Computed values

Formula & Space group & System & Functional & Remark & Substitution energy E$_{sub}$ [eV] \\
\hline
tetragonal Cs$_{2}$NbOCl$_{5}$ & I4mm, #107 & Br substitutional on Cl (Br$_{\mathrm{Cl}}$) (site 1 of 2), 1 of 20 replaced & rMS-RPBEl & doubtful: it includes the strain energy of another functional's geometry & 0.35 \\
cubic tantalum carbide & - & Bi substitutional on Ta (Bi$_{\mathrm{Ta}}$), 1 of 27 replaced & r2SCAN & - & 7.52 \\
skutterudite SrRu$_{4}$Sb$_{12}$ & - & Bi substitutional on Sb (Bi$_{\mathrm{Sb}}$), 1 of 24 replaced & MACE-MPA-0 (machine-learned potential) & - & 0.43 \\
orthorhombic GaAlB$_{2}$As$_{4}$ & Amm2, #38 & Zn substitutional on Ga (Zn$_{\mathrm{Ga}}$), 1 of 4 replaced & PBEsol & - & 0.29 \\
orthorhombic barium thiosilicate & Ama2, #40 & Ge substitutional on Si (Ge$_{\mathrm{Si}}$), 1 of 4 replaced & HSE06 & doubtful: it includes the strain energy of another functional's geometry & 1.09 \\
Ru3PtAl4 & Pmmm & Cd substituting for Al (next to 6 Al and 8 Ru), 1 in 16 & HSE06 & - & 3.33 \\
InGaAl2N4 & I-42m & Sn substituting for Al, 1 in 8 & MACE-MPA-0 (machine-learned potential) & - & 3.15 \\
Cr3Si-type trimolybdenum silicide & - & Fe substitutional on Si (Fe$_{\mathrm{Si}}$), 1 of 8 replaced & r2SCAN+rVV10 & - & 1.68 \\